First-principles data

Within revPBE+D3(BJ), the (10-10) surface of MgZnSe2 in R-3m (5.5 Å film) is found to have an electron affinity χ of 3.85 eV. The (10-11) surface plane of brizziite (sodium antimonate) (4.5 Å thick) was studied in DFT (r2SCAN), where its electron affinity χ equals 3.88 eV. Within DFT (r2SCAN), the alpha-cristobalite silica (001) surface (10.6 Å thick) is found to have an electron affinity χ of 3.94 eV. As measured, SiO2 (phase not stated) has an electron affinity of 0.9 eV. Within DFT (r2SCAN), the (110) surface plane of indium phosphide (InP) (6.2 Å thick) is found to have an electron affinity χ of 4.59 eV. When it is measured, the electron affinity is 4.38 eV (single crystal, (110) face, photoelectric threshold minus gap). Within optB88-vdW, the (010) surface plane of Ga₂AlAs₃ (gallium aluminum arsenide) in Imm2, #44 (18.1 Å thick) is found to have an electron affinity χ of 4.38 eV. A sheet of GeSe was studied in SCAN, where its electron affinity χ equals 3.33 eV. Within DFT (PBEsol), the MnCdSeTe (11-20) surface in R3m, #160 (6.5 Å thick) (remark: not the ground state) is found to have an electron affinity χ of 4.54 eV. The (11-20) surface of wurtzite AlN in P63mc (9.3 Å film) was studied in DFT (r2SCAN), where its electron affinity χ equals 2.56 eV. Experiment gives AlN (wurtzite, P63mc) an electron affinity of 1.9 eV (298 K). Within DFT (r2SCAN), the (010) surface plane of Sc₃In₂GaN₆ (scandium indium gallium nitride) in C2/m, #12 (14.4 Å thick) is found to have an electron affinity χ of 3.21 eV. A sheet of Ni₂Cl₃Br in C2/m, #12 (2-layer stack) was studied in rev-vdW-DF2, where its electron affinity χ equals 5.71 eV. the zinc-blende SiGe (110) surface in F-43m, #216 (d_slab = 15.9 Å, hydrogen termination) was studied in DFT (PBE), where its electron affinity χ equals 3.55 eV. The (11-20) surface plane of In₄GaP₅ (indium gallium phosphide) in R3m, #160 (4.2 Å thick) was studied in PBE+D3(BJ), where its electron affinity χ equals 3.73 eV. Neutral S on the W site in a sheet of tungsten disulfide (WS₂) (cell size N_atoms = 36) was studied in DFT (LDA), where its electron affinity χ equals 5.10 eV. S incorporated on the P sublattice in a sheet of Zn₂PI (1 in every 9 substituted) was studied in HSEsol (remark: doubtful), where its electron affinity χ equals 3.24 eV. the Al₅PAs₄ (11-20) surface in R3m, #160 (8.0 Å thick) was studied in DFT (PBEsol), where its electron affinity χ equals 4.18 eV. Within DFT (LDA), the chalcopyrite copper aluminum diselenide (110) surface (5.9 Å thick) is found to have an electron affinity χ of 5.07 eV. the monoclinic gallium(III) sulfide (010) surface in Cc, #9 (6.6 Å thick) was studied in DFT (PBEsol), where its electron affinity χ equals 3.98 eV. Within DFT (PBE), the (110) surface of chalcopyrite AgGaS2 in I-42d (6.1 Å film) is found to have an electron affinity χ of 4.12 eV. Within RPBE, a (11-20) film of AlGa₂P₂Sb (around 8 Å in thickness, indices relative to the ordered structure's axes) is found to have an electron affinity χ of 4.00 eV. Within DFT (PBEsol), the (100) surface plane of sodium orthovanadate (Na₃VO₄) in I-42m, #121 (5.0 Å thick) is found to have an electron affinity χ of 1.76 eV. A sheet of Hf₂ZrSe₆ (hafnium zirconium selenide) in P-31m, #162 (3-layer stack) was studied in PBE0@PBE, where its electron affinity χ equals 4.49 eV. The (11-20) surface plane of InGaSb₂ (indium gallium antimonide) in P3m1, #156 (6.8 Å thick) was studied in SCAN, where its electron affinity χ equals 4.43 eV. Within r²SCAN+D3(BJ), a sheet of Bi₃SbTe₆ in Cm, #8 (thickness 1 layer) (remark: doubtful) is found to have an electron affinity χ of 4.31 eV. The (100) surface plane of hafnium silicate (HfSiO₄) in P-42₁m, #113 (9.0 Å thick) was studied in DFT (r2SCAN), where its electron affinity χ equals 2.54 eV. Within DFT (PBEsol), the wurtzite mercury sulfide (11-20) surface (6.2 Å thick) (remark: doubtful: the cells may differ in a second way, such as a distortion that only some of them made, so their differences needn't come from the stated change) is found to have an electron affinity χ of 3.67 eV. the Cd₅Se₂Te₃ (010) surface in Cm, #8 (4.6 Å thick) was studied in DFT (PBE), where its electron affinity χ equals 3.64 eV. Within DFT (PBE), the (001) surface plane of magnesium oxide (MgO) (12.6 Å thick) is found to have an electron affinity χ of 1.52 eV. As measured, MgO (Fm-3m) has an electron affinity of 0.85 eV. Within DFT (LDA), a sheet of ScCl3 in R-3 (3 layers) is found to have an electron affinity χ of 4.63 eV. Within DFT (PBEsol), the (010) surface plane of InGa₄P₅ (indium gallium phosphide) in Cm, #8 (3.9 Å thick) is found to have an electron affinity χ of 3.78 eV. Within r²SCAN+rVV10, the (11-20) surface of MgCdTe2 in R3m (11.6 Å film) is found to have an electron affinity χ of 3.67 eV. A sheet of alpha-SnO in P4/nmm (3 layers) was studied in rev-vdW-DF2, where its electron affinity χ equals 3.82 eV. Experimentally, SnO (P4/nmm) has an electron affinity of 3.8 eV (printed film about 4 nm thick, UPS). The (11-20) surface plane of scandium phosphide (ScP) in P6₃/mmc, #194 (3.7 Å thick) was studied in DFT (PBE), where its electron affinity χ equals 4.11 eV.